rev-vdW-DF2 predicts that antimony replacing selenium (Sb_Se) (site 2 of 3) in Re₂SSe₃ (P1̄) (substitution level 1/18) (remark: doubtful: it includes the strain energy of another functional's geometry) has a substitution energy E$_{sub}$ of 1.68 eV.

HSE06 gives silicon substituting for aluminum (SiAl) in AlC$_2$Nb$_4$P (P-6m2) (1 in 4) a substitution energy E$_{sub}$ of 0.13 eV.

r²SCAN predicts that selenium substituting for tellurium (SeTe) (next to 3 Hf) in a sheet of ordered Hf$_{0.75}$Ti$_{0.25}$Te$_2$ (1 in 24) has a substitution energy E$_{sub}$ of -0.84 eV.

TM predicts that phosphorus substituting for sulfur (PS) (next to 3 Cr and 1 Mg) in Cr$_3$InMg$_2$S$_8$ (R-3m) (1 in 16) (remark: not the ground state; doubtful: it includes the strain energy of another functional's geometry) has a substitution energy E$_{sub}$ of 2.39 eV.

r2SCAN+D3(BJ) predicts that tungsten substituting for magnesium (WMg) in anti-bixbyite magnesium nitride (1 in 24) has a substitution energy E$_{sub}$ of 4.76 eV.

r²SCAN gives gallium substituting for platinum (GaPt) in Fe$_4$Pt (I4/m) (1 in 5) a substitution energy E$_{sub}$ of 0.43 eV.

vdW-DF-cx gives bismuth substituting for sulfur (BiS) (site 1 of 4) in ordered Cd$_{0.5}$Hg$_{0.5}$S$_{0.5}$Se$_{0.5}$ (Cm) (1 in 8) (remark: doubtful: it includes the strain energy of another functional's geometry) a substitution energy E$_{sub}$ of 2.37 eV.

PET-OMat-S (machine-learned potential) gives Al substituting for Co in MgLa2Co2 (P4/mbm) (1 in 12) (remark: doubtful: it relaxed to a cell whose proportions differ from the given one's by over 8%) a substitution energy E$_{sub}$ of -0.43 eV.

PET-OMAD-S (machine-learned potential) predicts that silicon substituting for platinum (SiPt) in PtTi$_3$ (Pm-3n) (1 in 8) has a substitution energy E$_{sub}$ of 0.66 eV.

r2SCAN+SOC predicts that scandium substituting for titanium (ScTi) in Si$_2$TiZr$_2$ (P4/mbm) (1 in 6) has a substitution energy E$_{sub}$ of 0.13 eV.

HSE06 predicts that iridium substituting for aluminum (Ir$_{Al}$) in A15 AlV$_3$ (1 in 8) (remark: doubtful: it includes the strain energy of another functional's geometry) has a substitution energy E$_{sub}$ of -1.67 eV.

MACE-MPA-0 (machine-learned potential) predicts that Ta substituting for Nb in Nb2In (I4/mmm) (1 in 18) has a substitution energy E$_{sub}$ of 0.15 eV.

HSE06 gives tellurium substituting for sulfur (TeS) (site 1 of 3) in ordered PbS$_{0.5}$Se$_{0.5}$ (Pm) (1 in 12) a substitution energy E$_{sub}$ of 0.29 eV.

MS0 predicts that cadmium substituting for lutetium (CdLu) in lutetium pyrosilicate (C2/m) (1 in 6) (remark: doubtful: it includes the strain energy of another functional's geometry) has a substitution energy E$_{sub}$ of 8.65 eV.

r²SCAN gives copper substituting for silicon (CuSi) in GaPtSi (F-43m) (1 in 8) a substitution energy E$_{sub}$ of 0.58 eV.

WC gives chlorine substituting for tellurium (ClTe) (6-fold site) in Nb$_3$Te$_4$ (P6$_3$/m) (1 in 16) (remark: doubtful: it includes the strain energy of another functional's geometry) a substitution energy E$_{sub}$ of -0.29 eV.